Simulation summary

Cu (space group Fm-3m), cleavage through a sheet of As on Cu sites in the (111) plane, 4.52 As per nm² or 1 per 4 primitive cells of the plane, neutral cell, cut between atomic planes 2.06 Å apart by RPBE on rescaled r²SCAN geometries (remark: not checked against measurements) -> Griffith work of fracture after relaxation (both fracture surfaces together) 1.56 J/m^2